Calculated properties

elementary step HCO* → CH* + O* on the Si termination of Mo₃Si(110) at 11.1 nm⁻² C precoverage, 1.35 nm² cell; r2SCAN+rVV10//rev-vdW-DF2 (remark: the same calculation in rev-vdW-DF2 missed its lab check on clean surfaces' barriers; the surface itself rearranges; the layer rearranges into a lower form than its reference; the layer has a lower arrangement that the search missed; counts from the reactant's rearranged layer; may include a further rebuilding of the surface); reaction barrier measured from the adsorbed reactant 1.05 eV
reaction Ir(hfac)(CO)2* → Ir(CO)2* + hfac* on Ir(111) precovered with 7.4 Si per nm², 1.61 nm² cell, hfac: hexafluoroacetylacetonate; harmonic transition-state theory on r2SCAN+rVV10//rev-vdW-DF2 (remark: the same calculation in rev-vdW-DF2 missed its lab check on clean surfaces' barriers; the surface itself rearranges; only an estimate, as no saddle converged; may be too fast, as any rise to the separated fragments isn't counted); base-10 logarithm of the forward reaction rate constant in s⁻¹ at 200 °C -1.4; base-10 logarithm of the forward reaction rate constant in s⁻¹ at 300 °C 1.1; base-10 logarithm of the forward reaction rate constant in s⁻¹ at 400 °C 2.9
thermal ALD of ZrSi2 on Si-terminated ZrSi2(021) (axes c < a < b) from Zr(N(CH3)2)4, then Si2Cl6, then H2, doses: 10 Pa for 2 s then 100 Pa for 10 s then 100 Pa for 10 s, with 5 s purges; a mean-field microkinetic model on RPBE//rev-vdW-DF2 (worse than guessing on published processes) (remark: this model missed its lab check; growth from the precursor alone may be false; the model has no sink for the precursor's carbon, so any that stays limits growth; no growth of ZrSi2; that may be false, as this functional puts deposition too far uphill); net Si loading per cycle at T = 100 °C 0.00 atoms/nm²; net Zr loading per cycle at T = 100 °C 0.00 atoms/nm²; net Si loading per cycle at T = 200 °C 0.00 atoms/nm²; net Zr loading per cycle at T = 200 °C 0.00 atoms/nm²; net Si loading per cycle at T = 300 °C 0.00 atoms/nm²; net Zr loading per cycle at T = 300 °C 0.00 atoms/nm²
substitutional Nb–V_Ni pair diffusion along the Σ3 (111)[11̄0] symmetric tilt grain boundary in CsCl-type NiAl; DFT-r2SCAN (remark: not checked against measurements; the defect's lowest form includes an antisite, and might come apart; a lower path may exist); migration barrier E_m, [11̄0] direction 2.92 eV; migration barrier E_m, [112̄] direction 2.92 eV; lowest activation energy for migration along the boundary minus that in the bulk 0.17 eV; migration barrier in the easiest direction minus the bulk's, plus the segregation energy -1.29 eV
single Ag impurity atom in H-free SiOC glass with 9% C, mean over cells' lowest sites; HSE06 on r2SCAN geometries (remark: not checked against measurements; the glass is a bond-switching model); (+1/−1) charge transition level above the VBM 3.76 eV
Si–N bond cleavage by aqueous HF₂⁻ in the silicon nitride cluster model Si(OH)₃-NH₂, no further explicit waters, etchant at 1 mol/L, associative path; PBE0-D3(BJ)/SMD//B3LYP-D4 (remark: this method missed its lab check; with so few waters the separated reactants lie too high, so the etchant seems too reactive); Gibbs free energy of the product complex relative to the separated reactants at 25 °C -37.5 kJ/mol
pristine InAs (110) facet, C atom (in C2H5; bonded to 3 H and C) of the adsorbed product of the step ZnEt2 → ZnEt* + Et*, coverage 0.64 per nm²; HSE06 ΔSCF on r2SCAN+rVV10 geometries (remark: not checked against measurements; the product may have lower forms); C 1s core-level shift (CLS) relative to C bonded to 3 H and C in gas-phase ZnEt2 -1.34 eV
TaN (tantalum mononitride) (P6̄m2), cadmium substitutional on tantalum (Cd_Ta); PBEsol on r2SCAN geometries (remark: not checked against measurements; a structure wasn't relaxed in its final electronic state); solution energy of Cd relative to bulk Cd and bulk Ta 5.37 eV
amorphous indium-gallium oxide (2:1 In:Ga), Ga atom (bonded to 6 O; 2.57 Å from the defect) at an O vacancy holding two H (charge +2; as one H on metal and a hydroxyl; the missing O was bonded to 2 In and 2 Ga; nearest metals Ga at 1.8 Å, Ga at 1.9 Å, In at 2.7 Å, In at 3.2 Å and Ga at 3.5 Å); HSE06 on r2SCAN geometries (remark: such values missed their lab check; a learned potential made the glass; includes a lasting rearrangement of the glass); C_Q(⁷¹Ga) 5.6 MHz
gaseous Ti(C5Me5)H3, name: trihydrido(pentamethylcyclopentadienyl)titanium; binary-encounter-Bethe (BEB) theory on G0W0 levels//ωB97X-D3(BJ) (remark: not checked against measurements); total electron-impact ionization cross section at 10 eV 0.519 Å²; total electron-impact ionization cross section at 12 eV 2.02 Å²; total electron-impact ionization cross section at 15 eV 5.32 Å²; total electron-impact ionization cross section at 20 eV 12.5 Å²; total electron-impact ionization cross section at 30 eV 22.5 Å²; total electron-impact ionization cross section at 50 eV 30.3 Å²
beta-Ga2O3 (C2/m), Tc on Ga's site, charge +1, spin 3/2, on the Ga site with 6 O at a mean 2.00 Å, about Cs symmetry, nucleus: Ga with 4 O at 1.82 to 1.89 Å, 3.36 Å from the atom with the most spin; DFT-HSE06 (remark: the isotropic part lacks core polarization); ⁶⁹Ga principal hyperfine coupling constant (smallest in magnitude) 11.3 MHz; intermediate-magnitude principal value of the ⁶⁹Ga hyperfine tensor 11.3 MHz; ⁶⁹Ga principal hyperfine coupling constant (largest in magnitude) 14.5 MHz
cubic zinc sulphide, diffusion of the N_S-V_S complex, path: the lowest for long-range travel, charge +1; DFT-r2SCAN (remark: not checked against measurements); lowest eigenvalue of the saddle-point elastic dipole tensor relative to the orientation-averaged ground state (positive for lattice expansion) -6.0 eV; second-largest eigenvalue of the migration dipole tensor P_sad − ⟨P_gs⟩, ground state averaged over its orientations, positive sign for dilation 3.8 eV; ΔP_max, largest principal elastic dipole of the transition state after subtracting the orientation-averaged ground-state dipole (positive for dilatation of the crystal) 8.5 eV